{"formula": "trigonal Rb₂MoF₆", "sg": "No. 164", "xc": "r2SCAN+U", "electron effective mass [m_e]": 14.00}
{"formula": "gamma-lithium iodate", "xc": "DFT-r2SCAN", "electron effective mass [m_e]": 1.40}
{"formula": "ZnCrTi(PO4)3", "sg": "R3c", "xc": "r2SCAN+U", "electron effective mass [m_e]": 30.00}
{"formula": "monoclinic BaAg₂GeF₈", "sg": "No. 10", "xc": "DFT-r2SCAN", "electron effective mass [m_e]": 0.55}
{"formula": "orthorhombic AgTeO₄", "sg": "No. 29", "xc": "DFT-r2SCAN", "electron effective mass [m_e]": 2.40}
{"formula": "cubic Cs₂GaVBr₆", "sg": "No. 225", "xc": "r2SCAN+U+rVV10", "electron effective mass [m_e]": 29.00}
{"formula": "K2CuMgCl5", "sg": "Cmc21", "xc": "r2SCAN+rVV10", "electron effective mass [m_e]": 0.42}
{"formula": "monoclinic LaTaO₄ (lanthanum orthotantalate)", "sg": "No. 13", "xc": "DFT-r2SCAN", "electron effective mass [m_e]": 1.80}
{"formula": "orthorhombic Sr₂ZnMoN₄", "sg": "No. 59", "xc": "DFT-r2SCAN", "electron effective mass [m_e]": 0.91}
{"formula": "C12H16BrNO3", "sg": "P-1", "xc": "r2SCAN+rVV10", "electron effective mass [m_e]": 5.70}
{"formula": "C18H30CoN8O10", "sg": "P-1", "xc": "r2SCAN+rVV10", "electron effective mass [m_e]": 20.00}
{"formula": "cubic MgO₂ (magnesium dioxide)", "sg": "No. 205", "xc": "DFT-r2SCAN", "electron effective mass [m_e]": 2.80}
{"formula": "rhombohedral TlSnCl₃ (thallium trichlorostannate)", "sg": "No. 148", "xc": "r2SCAN+rVV10", "electron effective mass [m_e]": 1.10}
{"formula": "rhombohedral TlCd₂PaO₆", "sg": "No. 146", "xc": "DFT-r2SCAN", "electron effective mass [m_e]": 0.55}
{"formula": "monoclinic AsO₂ (arsenic dioxide)", "sg": "No. 7", "xc": "r2SCAN+rVV10", "electron effective mass [m_e]": 1.40}
{"formula": "monoclinic LiTlPaTe₃", "sg": "No. 11", "xc": "r2SCAN+rVV10", "electron effective mass [m_e]": 7.40}